Task: estimate the r²SCAN+U+rVV10 result for trigonal VCrKCl6 in #163.
Answer: per-atom electron population of the occupied K(3p) states 6.0, DOS-weighted average of E − E_VBM over occupied K 3p states -13.26 eV, per-atom electron population of the occupied Cr(3d) states 4.4, DOS-weighted average of E − E_VBM over occupied Cr 3d states -3.71 eV, per-atom electron population of the occupied V(3d) states 3.6 and DOS-weighted average of E − E_VBM over occupied V 3d states -0.89 eV

Q: What does DFT (r2SCAN) give for tetragonal Bi2InPt7P2 in #139?
A: The per-atom electron population of the occupied Pt(5d) states is 8.9, the Pt 5d-band center vs. EF (occupied states) is -3.53 eV, the per-atom electron population of the occupied In(5s) states is 1.2, the In 5s-band center vs. EF (occupied states) is -6.47 eV, the per-atom electron population of the occupied In(5p) states is 2.1 and the In 5p-band center vs. EF (occupied states) is -4.65 eV.